r2SCAN predicts that Si-site Sb (site 2 of 2) in HfSiC₂ (P6₃mc) (substituted fraction x = 1/12) has a net magnetic moment of the simulation cell (spin only) of 1 μ_B and a largest atomic spin magnetic moment of 0.097 μ_B.

OFR2 gives a neutral native O interstitial in Fe₂ZrO₅ (Cmcm) (48 atoms per supercell) a net magnetic moment of the simulation cell (spin only) of 0.000 μ_B and a largest atomic spin magnetic moment of 3.929 μ_B.

r2SCAN gives Ni-site Si in nickel oxide (R3̄m) (substituted fraction x = 1/14) (remark: doubtful) a net magnetic moment of the simulation cell (spin only) of 0.158 μ_B and a largest atomic spin magnetic moment of 1.590 μ_B.

DD-r2SCANH gives neutral Ir on the Ge site in CuIrGeS₄ (Imma) (28 atoms per supercell) (remark: doubtful) a net magnetic moment of the simulation cell (spin only) of 0.500 μ_B and a largest atomic spin magnetic moment of 0.039 μ_B.

HSE06 predicts that Cu substituting for Pt in BaSrPt (F-43m) (1 in 8) (remark: doubtful) has a net magnetic moment of the simulation cell (spin only) of 0.500 μ_B and a largest atomic spin magnetic moment of 0.026 μ_B.

r2SCAN+rVV10 predicts that Ru substituting for Nb in fergusonite LaNbO4 (C2/c) (12.5% Ru) has a net magnetic moment of the simulation cell (spin only) of 1 μ_B and a largest atomic spin magnetic moment of 0.543 μ_B.

vdW-DF2 gives vanadium-site Mo in kagome-staircase nickel orthovanadate (substituted fraction x = 1/4) a net magnetic moment of the simulation cell (spin only) of 11 μ_B and a largest atomic spin magnetic moment of 1.487 μ_B.

PBEsol gives a neutral As monovacancy in ordered Ga₀.₇₅Al₀.₂₅P₀.₇₅As₀.₂₅ (Pmm2) (32 atoms per supercell) (remark: doubtful: the moment doesn't fit the electron count, so bands are partly filled on this k-mesh) a net magnetic moment of the simulation cell (spin only) of 0.703 μ_B and a largest atomic spin magnetic moment of 0.062 μ_B.

PBEsol gives Hf-site Nb in MgSc₂HfO₆ (R3) (substituted fraction x = 1/4) a net magnetic moment of the simulation cell (spin only) of 0.998 μ_B.

r2SCAN predicts that Sn-site Bi in Ba₃HfSn₂O₉ (P3̄m1) (dopant: Bi, 25%) (remark: doubtful) has a net magnetic moment of the simulation cell (spin only) of 0.440 μ_B and a largest atomic spin magnetic moment of 0.077 μ_B.

r2SCAN+D4 gives Cl substituting for Te (site 1 of 3) in MgCd5Te6 (P-4m2) (1 in 12) (remark: doubtful) a net magnetic moment of the simulation cell (spin only) of 0.239 μ_B and a largest atomic spin magnetic moment of 0.016 μ_B.

HSEsol gives vanadium-site Mg in ZnVAlO₄ (Imma) (substituted fraction x = 1/4) a net magnetic moment of the simulation cell (spin only) of 5 μ_B and a largest atomic spin magnetic moment of 1.657 μ_B.

WC predicts that S-site Br (next to 1 Mg and 3 Y) in Mg₂Y₃CrS₈ (R3̄m) (substituted fraction x = 1/16) has a net magnetic moment of the simulation cell (spin only) of 7 μ_B and a largest atomic spin magnetic moment of 3.498 μ_B.

r2SCAN+D4 gives a neutral Ga monovacancy (site 2 of 3) in Ga₅AlN₆ (Pmm2) (48 atoms per supercell) a net magnetic moment of the simulation cell (spin only) of 3 μ_B and a largest atomic spin magnetic moment of 0.577 μ_B.

AM05 predicts that N-site Ge (next to 3 Al and 1 In) in ordered In₀.₂Al₀.₈N (I4̄) (substituted fraction x = 1/20) has a net magnetic moment of the simulation cell (spin only) of 0.997 μ_B and a largest atomic spin magnetic moment of 0.277 μ_B.

PBEsol predicts that O substituting for Cl in rock-salt KCl (Fm-3m) (12.5% O) has a net magnetic moment of the simulation cell (spin only) of 1 μ_B and a largest atomic spin magnetic moment of 0.526 μ_B.

LDA predicts that neutral Zn on the Sc site in ordered Sc₂Cd₀.₅Zn₀.₅O₄ (F4̄3m) (28 atoms per supercell) has a net magnetic moment of the simulation cell (spin only) of 0.997 μ_B and a largest atomic spin magnetic moment of 0.138 μ_B.

mBJ gives Nb-site Zn in wolframite-type scandium niobate (P2/c) (substituted fraction x = 1/4) a net magnetic moment of the simulation cell (spin only) of 3 μ_B and a largest atomic spin magnetic moment of 0.803 μ_B.

r2SCAN gives P substituting for O (next to 1 O) in LuO2 (C2/m) (1 in 16) a net magnetic moment of the simulation cell (spin only) of 1 μ_B and a largest atomic spin magnetic moment of 0.152 μ_B.

r2SCAN predicts that Mn-site vanadium in MnPtSe₄ (C2/m) (substituted fraction x = 1/6) (remark: not the ground state; doubtful: the moment doesn't fit the electron count, so bands are partly filled on this k-mesh) has a net magnetic moment of the simulation cell (spin only) of 16.74 μ_B and a largest atomic spin magnetic moment of 3.437 μ_B.

PBEsol predicts that C-site B (site 1 of 2) in K₃ReC₄N₄O₂ (P1̄) (substituted fraction x = 1/8) has a net magnetic moment of the simulation cell (spin only) of 1 μ_B and a largest atomic spin magnetic moment of 0.215 μ_B.

AM05 predicts that N substituting for S in MgCu2SiS2Se2 (C2) (1 in 8) (remark: doubtful) has a net magnetic moment of the simulation cell (spin only) of 0.003 μ_B and a largest atomic spin magnetic moment of 0.000 μ_B.

TM predicts that N-site C (next to 6 Al) in YSc₂Al₃N₆ (P3̄m1) (substituted fraction x = 1/24) has a net magnetic moment of the simulation cell (spin only) of 0.986 μ_B and a largest atomic spin magnetic moment of 0.263 μ_B.

r2SCAN predicts that a neutral F monovacancy (next to 1 H and 1 Mn) in K₂H₂MnOF₅ (P2₁/m) (44 atoms per supercell) (remark: not the ground state) has a net magnetic moment of the simulation cell (spin only) of 17 μ_B and a largest atomic spin magnetic moment of 4.144 μ_B.

PBE0 predicts that Al-site Ge (site 4 of 6) in Al₆P₃AsSb₂ (P3m1) (substituted fraction x = 1/18) (remark: doubtful) has a net magnetic moment of the simulation cell (spin only) of 1 μ_B.

PBEsol predicts that a neutral Sc monovacancy (site 1 of 4) in Sc₄GaAl₂N₇ (Cm) (28 atoms per supercell) (remark: doubtful) has a net magnetic moment of the simulation cell (spin only) of 0.411 μ_B and a largest atomic spin magnetic moment of 0.087 μ_B.

SCAN+rVV10 predicts that Bi-site Pb in a sheet of NiBi₂F₈ (substituted fraction x = 1/6) (remark: not the ground state) has a net magnetic moment of the simulation cell (spin only) of 7 μ_B and a largest atomic spin magnetic moment of 1.820 μ_B.

r2SCAN gives a neutral P monovacancy (site 1 of 3) in Al₇P₃As₄ (R3m) (56 atoms per supercell) (remark: doubtful: the moment doesn't fit the electron count, so bands are partly filled on this k-mesh) a net magnetic moment of the simulation cell (spin only) of 0.778 μ_B and a largest atomic spin magnetic moment of 0.075 μ_B.

vdW-DF-C09 predicts that a neutral P monovacancy (site 1 of 2) in P₂S₇ (P1̄) (36 atoms per supercell) has a net magnetic moment of the simulation cell (spin only) of 1 μ_B and a largest atomic spin magnetic moment of 0.372 μ_B.

PBEsol predicts that Zr-site vanadium in Ba₂ZrPdO₆ (Fm3̄m) (substituted fraction x = 1/4) (remark: doubtful) has a net magnetic moment of the simulation cell (spin only) of 0.407 μ_B and a largest atomic spin magnetic moment of 0.088 μ_B.

HSE06 predicts that Te substituting for I in a sheet of AcFI2 (1 in 18) has a net magnetic moment of the simulation cell (spin only) of 1 μ_B and a largest atomic spin magnetic moment of 0.720 μ_B.

mTASK predicts that Si-site In in ordered Mg₁.₅Zn₀.₅SiO₄ (P3̄m1) (substituted fraction x = 1/6) has a net magnetic moment of the simulation cell (spin only) of 1 μ_B and a largest atomic spin magnetic moment of 0.163 μ_B.